Within r²SCAN+D3(BJ), Na2TeI6 [R-3] is found to have a C44 of 5.95 GPa and a νH of 0.262. Within optB88-vdW, a silicon atom occupying a manganese lattice site (next to 6 Al and 6 Mn) in γ2-Mn5Al8 (1 in 10) is found to have a mean density of states in a window of roughly ±0.4 eV centred on EF of 0.741 states/eV per atom, a spin polarization near EF of -10.98 %, a net spin magnetic moment per cell of 17.88 μB and a highest spin moment of any atom of 2.521 μB. The (110) surface of Ta3Nb5 [P4/mmm] (4.6 Å film) was studied in PBEsol, where its workfunction equals 4.54 eV. Within PBEsol, a neutral iron antisite on the platinum site (site 4 of 5) in FePt12In3 [P4/mmm] (32-atom cell, from the pure elements) is found to have a ΔEf of 0.31 eV. An indium atom occupying a tin lattice site in La2Pt3Sn [P63/mmc] (1 in 6) was studied in MACE-MPA-0 (machine-learned potential), where its substitution energy equals 0.56 eV. Within DD-RSH-CAM, an antimony atom occupying a selenium lattice site in Na3NbS2Se2 [Fmm2] (1 in 8) (remark: doubtful) is found to have a theoretical widest DOS gap near the Fermi level EF of 1.153 eV. Sc4TiN4 [I4/m] was studied in r2SCAN, where its formation enthalpy equals -1.90 eV atom⁻¹. Within r²SCAN+rVV10, a (110) slab of Fr2Ni3S4 [Fmmm] (10.1 Å film) (remark: doubtful: it includes the strain energy of another functional's geometry) is found to have a surface energy per unit area of 0.85 J/m^2.